Calculated properties

LiBaGaP2 [I-4m2] was studied in r2SCAN, where its ΔEf equals -0.96 eV per atom.